First-principles data

Calculations on ordered Al₀.₅Ga₀.₅P (P3m1) with PET-MAD-S 1.6 (machine-learned potential) yield a formation energy from the elements of -0.62 eV per atom.

With SevenNet-l3i5 (machine-learned potential), we obtain for GeGa₂Te₄ (I4̄m2) a formation energy from the elements of -0.09 eV per atom.

With PBE+D3(BJ), we obtain for LiGaCl₄ (C2/m) a formation energy from the elements of -1.44 eV per atom.

Calculations on NbPt₂Se₄Te₂ (C2/m) with PBE (remark: doubtful: it includes the strain energy of another functional's geometry) yield a formation energy from the elements of -0.29 eV per atom.

Calculations on In3N2P (P3m1) with PBE (remark: doubtful: it includes the strain energy of another functional's geometry) yield a formation energy from the elements of 0.14 eV per atom.

Calculations on NaLiTiMoO₆ (R3) with PBEsol yield a formation energy from the elements of -2.42 eV per atom.

With PBE+D3(BJ), we obtain for LaGaSe₃ (R3c) (remark: doubtful: it includes the strain energy of another functional's geometry) a formation energy from the elements of -1.10 eV per atom.

Calculations on Ti₃CN₂ (P3̄m1) with MACE-MPA-0 (machine-learned potential) yield a formation energy from the elements of -1.51 eV per atom.

Calculations on LiLaAu₄Ge₄ (P4mm) with PBE (remark: doubtful: it includes the strain energy of another functional's geometry) yield a formation energy from the elements of -0.36 eV per atom.

With BLYP+D3, we obtain for B₃AsSb₂ (P3m1) a formation energy from the elements of 0.26 eV per atom.

Calculations on TiGe₃O₈ (C2/m) with PBEsol (remark: doubtful: it includes the strain energy of another functional's geometry) yield a formation energy from the elements of -2.07 eV per atom.

Calculations on Y₃AlO₆ (R3) with LDA (remark: doubtful: it includes the strain energy of another functional's geometry) yield a formation energy from the elements of -3.70 eV per atom.

With PBEsol, we obtain for Co₂NiSi₆ (I4/mmm) a formation energy from the elements of -0.57 eV per atom.

Calculations on Cd2Zn3S4Se (R3m) with PBE yield a formation energy from the elements of -0.69 eV per atom.

Calculations on In4SeS3 (P-3m1) (P-3m1 order with 0% unlike pairs) with r²SCAN+D3(BJ) yield a formation energy from the elements of -0.72 eV per atom.

Calculations on Mn₂HgSn (Pmmm) with PBE (remark: not the ground state) yield a formation energy from the elements of 0.29 eV per atom.

Calculations on GaTaC₂ (P3m1) with rSCAN (remark: doubtful: it includes the strain energy of another functional's geometry) yield a formation energy from the elements of 0.24 eV per atom.

Calculations on Tb3FeB7 (Cmcm) with PBE yield a formation energy from the elements of -0.57 eV per atom.

With rSCAN, we obtain for HfZr₃C₂N₂ (Cm) (remark: doubtful: it includes the strain energy of another functional's geometry) a formation energy from the elements of -1.60 eV per atom.

With SCAN, we obtain for MgPbO₂ (Amm2) (remark: doubtful: it includes the strain energy of another functional's geometry) a formation energy from the elements of -1.78 eV per atom.

Calculations on Au₂PbSb₂ (Cmcm) with r2SCAN (remark: doubtful: it includes the strain energy of another functional's geometry) yield a formation energy from the elements of 0.17 eV per atom.

With PBEsol, we obtain for NiCu₃Al₄ (Pmmm) a formation energy from the elements of -0.32 eV per atom.

Calculations on Mg₂SeSO₂ (R3m) with AM05 yield a formation energy from the elements of -1.15 eV per atom.

With LDA, we obtain for ZrPbSi₃Ge₅ (P1) a formation energy from the elements of 0.16 eV per atom.